Simulation summary

Q: What does r²SCAN with HSE06 band edges give for a Ti interstitial defect (Tiᵢ) in hafnium(IV) oxide [P4₂/nmc] (remark: a lower state may be missing; less sure for a partly filled d or f shell; a charge may not be stable; the host's gap may be too narrow)?
A: The transition level above valence band (+4/+3) is 3.48 eV, the transition level below conduction band (+4/+3) is 2.88 eV, the transition level above valence band (+3/+2) is 3.69 eV and the transition level below conduction band (+3/+2) is 2.67 eV.